Simulation summary

LaGa2 in #191
functional: DFT (LDA)
density of states within about 0.2 eV of the Fermi level: 0.581 states/eV per atom
mean Fermi velocity: 4.365 10⁵ m/s

Ba2Hf2Se3Te3 in #187, at 2 GPa
functional: LAK
density of states within about 0.2 eV of the Fermi level: 0.130 states/eV per atom

Mg2CuZnO4 in #123
functional: DFT-PBEsol
density of states within about 0.2 eV of the Fermi level: 0.175 states/eV per atom

CaAgZn2 in Fm-3m
functional: DFT-PBEsol
density of states within about 0.2 eV of the Fermi level: 0.494 states/eV per atom
mean Fermi velocity: 6.544 10⁵ m/s

GaAsS2Se2 in #6
functional: r2SCAN+rVV10
density of states within about 0.2 eV of the Fermi level: 0.430 states/eV per atom

LaPt2GeAs in Pmm2
functional: DFT-PBEsol
density of states within about 0.2 eV of the Fermi level: 0.518 states/eV per atom

FeTaP2I2 in P-6m2, +1.6% biaxial strain in the (0001) plane
functional: PBE+D3(BJ)
density of states within about 0.2 eV of the Fermi level: 0.672 states/eV per atom
spin polarisation near the Fermi level: -40.02 %
largest spin moment on one atom: 1.495 μB
mean in-plane stress, positive in tension: 2.034 GPa

ScAuGe in #186
functional: DFT-PBEsol
remark: doubtful
density of states within about 0.2 eV of the Fermi level: 0.182 states/eV per atom

HfTiSi2 in P21/m, +1.6% biaxial strain in the (001) plane
functional: DFT-PBEsol
density of states within about 0.2 eV of the Fermi level: 0.277 states/eV per atom
energy relative to the unstrained cell: 6.906 meV/atom
mean in-plane stress, positive in tension: 4.440 GPa

Ga4N3P in #156
functional: DFT-PBEsol
density of states within about 0.2 eV of the Fermi level: 0.060 states/eV per atom

SnSi in #51
functional: WC
density of states within about 0.2 eV of the Fermi level: 0.141 states/eV per atom

NbSiC2 in P3m1
functional: DFT-PBEsol
density of states within about 0.2 eV of the Fermi level: 0.248 states/eV per atom

Li2MgIn in Fm-3m
functional: MS2
density of states within about 0.2 eV of the Fermi level: 0.301 states/eV per atom
mean Fermi velocity: 10.11 10⁵ m/s

LaScN2 in #123, on the lattice of LaLuN2
functional: DFT (LDA)
remark: doubtful
density of states within about 0.2 eV of the Fermi level: 0.138 states/eV per atom

Ta2Nb3N5 in #187
functional: optB86b-vdW
remark: doubtful
density of states within about 0.2 eV of the Fermi level: 0.075 states/eV per atom

Bi in P4/nmm
functional: PBE+D3(BJ)
remark: doubtful
density of states within about 0.2 eV of the Fermi level: 0.650 states/eV per atom

HfTaTiO6 in #44
functional: DFT-PBEsol
density of states within about 0.2 eV of the Fermi level: 0.574 states/eV per atom
spin polarisation near the Fermi level: 91.35 %
largest spin moment on one atom: 0.740 μB

TiMo2Si2C5 in #160, +3% uniaxial strain along [1-100]
functional: DFT-PBE
density of states within about 0.2 eV of the Fermi level: 0.416 states/eV per atom
energy relative to the unstrained cell: 7.848 meV/atom
uniaxial stress, positive in tension: 7.184 GPa

NbSn2Se6 in #12
functional: DFT (LDA)
density of states within about 0.2 eV of the Fermi level: 0.275 states/eV per atom

Ag2CuIn3Sn2 in #6, +2.25% shear strain between [010] and [100]
functional: DFT-PBE
density of states within about 0.2 eV of the Fermi level: 0.377 states/eV per atom
energy relative to the unstrained cell: 0.156 meV/atom
shear stress: 0.141 GPa

A15 V3Ge
functional: DFT-PBEsol
density of states within about 0.2 eV of the Fermi level: 1.501 states/eV per atom

RuCoNi2Al4 in #166, -1.6% biaxial strain in the (0001) plane
functional: revPBE
density of states within about 0.2 eV of the Fermi level: 0.464 states/eV per atom
spin polarisation near the Fermi level: 11.79 %
largest spin moment on one atom: 0.718 μB

VMoS4, isolated sheet
functional: LDA (VWN)
density of states within about 0.2 eV of the Fermi level: 0.542 states/eV per atom

AgAl4 in #187, +2% biaxial strain in the (11-20) plane, other dimensions held
functional: revPBE
density of states within about 0.2 eV of the Fermi level: 0.373 states/eV per atom